[r2SCAN+rVV10] UO2(OH)2 (Pbca), (001) surface: ionization energy = 7.5 eV
[r2SCAN+DMFT at 600 K with a fixed double counting, paramagnetic] V2PtC (P63/mmc): DMFT bandgap E_g in the PM phase = 0.0 eV, DMFT mass enhancement 1/Z = 1.16, largest instantaneous local magnetic moment along one axis from DMFT = 1.76 μ_B, largest long-lived local moment along one axis in paramagnetic DMFT = 0.11 μ_B
[DFT (r2SCAN)] Pt₅Cu₄ (I4/mmm, #139): ΔE_f = -0.1 eV atom⁻¹
[the RPA on formation and cohesion (on r2SCAN's orbitals)] L12 TaIr3 (Pm-3m): cohesive energy in the random-phase approximation = 8.18 eV atom⁻¹, random-phase-approximation (RPA) formation energy = -0.73 eV atom⁻¹
[diffusion Monte Carlo on cohesion (with LDA's fixed nodes, against r2SCAN)] MgB₂O₄ (Pbcn, #60): cohesive energy correction ΔE_coh from diffusion quantum Monte Carlo = -0.04 eV atom⁻¹
[DFT (r2SCAN)] ScTi2Al5 (I4/mmm): density ρ = 3.44 g/cm^3, E_hull (compound itself excluded from the hull) = 22 meV/atom, cohesive energy = 4.38 eV atom⁻¹, density of states at the Fermi level = 0.54 per eV per atom
[DFT (r2SCAN)] Ca₂Mg(BO₃)₂(0 0 1) surface (C2/m, #12): E_surf = 0.7 J/m^2
[r2SCAN+U+rVV10] Mn2GeI6 (P-31m): atomic volume = 35 Å3/atom
[PBEsol+DMFT at 600 K] Bi₂NiO₆ (P4₂/mnm, #136): magnetic-ion share of the DOS at whichever edge of that gap has the smaller share = 0.00 %
[DFT (r2SCAN)] ZnTeO₄ (F4̄3m, #216): atomic volume = 26 Å3/atom
[PBEsol+DMFT at 600 K with a fixed double counting, paramagnetic] MnCo2Ga4 (P4/mmm): DMFT bandgap E_g in the PM phase = 0.0 eV, largest instantaneous local magnetic moment along one axis from DMFT = 2.80 μ_B, largest long-lived local moment along one axis in paramagnetic DMFT = 2.27 μ_B
[DFT (r2SCAN)] C15 CaAl₂(3 3 1) surface (Fd3̄m, #227): E_surf = 1.0 J/m^2